Simulation summary

Compound, Symmetry, Theory, 3p orbital population per P atom (occupied states), Centre of gravity of the occupied P 3p states with respect to the Fermi energy [eV]
cubic V6GeP, Pm-3, r²SCAN, 3.8, -4.82